First-principles data

ordered Cd0.5Hg0.5Te in No. 156, biaxial ε∥ = +1%, (0001) plane; LDA; lowest optical phonon at the zone centre (negative if imaginary): 22.74 cm⁻¹
Li3Ag in No. 225, biaxial ε∥ = +1.6%, (001) plane; BLYP; lowest optical phonon at the zone centre (negative if imaginary): 123.2 cm⁻¹
Sc2InAlN4 in C2/m, +2.4% uniaxial strain along [100]; PET-OMat-S (machine-learned potential); lowest optical phonon at the zone centre (negative if imaginary): 127.6 cm⁻¹
CaZn2P2 in No. 164, biaxial ε∥ = -0.75%, (11-20) plane; PBEsol; lowest optical phonon at the zone centre (negative if imaginary): 93.20 cm⁻¹
TaSiGeC in No. 160; PET-OMAD-S (machine-learned potential); lowest optical phonon at the zone centre (negative if imaginary): 12.87 cm⁻¹
TaWS4, atomically thin sheet; optB88-vdW; lowest optical phonon at the zone centre (negative if imaginary): 115.2 cm⁻¹
tetragonal barium titanate, uniaxial strain ε = +2% along [100]; rigid-ion Morse (force field) (remark: doubtful); lowest optical phonon at the zone centre (negative if imaginary): 189.2 cm⁻¹
MgCl2 in Pnnm; PET-OMAD-S (machine-learned potential); lowest optical phonon at the zone centre (negative if imaginary): 47.39 cm⁻¹
Y2Ga3N5 in No. 139, at the lattice parameters of Y2Sc3N5; PBEsol; lowest optical phonon at the zone centre (negative if imaginary): -268.4 cm⁻¹
YGa3 in Pm-3m; LDA; lowest optical phonon at the zone centre (negative if imaginary): 99.98 cm⁻¹
HfTiO4 in I-4m2, +2.25% shear strain between [110] and [001]; PBE (remark: doubtful: the cells may differ in a second way, such as a distortion that only some of them made, so their differences needn't come from the stated change); lowest optical phonon at the zone centre (negative if imaginary): 84.58 cm⁻¹; mean electronic relative permittivity: 5.122; long-wavelength refractive index (mean over directions): 2.263 [lab value: HfTiO4 (orthorhombic, Pbcn): refractive index = 2.2 (film, at 550 nm, annealed, XPS Hf:Ti 0.38:0.62)]
lanthanum lutetium oxide (LaLuO3) in No. 156; PBE; lowest optical phonon at the zone centre (negative if imaginary): 93.94 cm⁻¹; mean electronic relative permittivity: 4.500; long-wavelength refractive index (mean over directions): 2.121; birefringence (extraordinary less ordinary index): -0.043
CsPbBr2I in P4/mmm, -0.8% biaxial strain in the (100) plane; PET-OMat-S (machine-learned potential); lowest optical phonon at the zone centre (negative if imaginary): -25.71 cm⁻¹
VFeNiGe in No. 216; SevenNet-l3i5 (machine-learned potential); lowest optical phonon at the zone centre (negative if imaginary): 118.0 cm⁻¹
ε-indium monoselenide; PET-OMAD-S+D3(BJ) (machine-learned potential); lowest optical phonon at the zone centre (negative if imaginary): 23.81 cm⁻¹
ordered Sn0.25Ge0.75 in No. 63; GFN1-xTB (tight binding); lowest optical phonon at the zone centre (negative if imaginary): 38.10 cm⁻¹